compound	case	functional	remark	adsorption energy before reaction (negative if bound) [eV]	reaction energy (from the separated reactants to the separated products) [eV]	reaction energy (from the separated reactants to the separated products, at the best site found) [eV]	reaction energy (from the separated reactants to the adsorbed products, before desorption) [eV]	desorption energy of the gaseous product [eV]
α-cristobalite SiO2(101) surface with 4.9 single silanol groups/nm²	reaction O-Si(NMe2)3* + H2O → O-Si(NMe2)2(OH)* + HNMe2 (co-reactant's ligand exchange; following O-H* + Si(NMe2)4 → O-Si(NMe2)3* + HNMe2; the grafted Si is bonded to one O of the surface), 1.63 nm² cell	RPBE//r2SCAN+rVV10	not checked against measurements	-0.33	-0.83	-1.08	-0.72	-0.11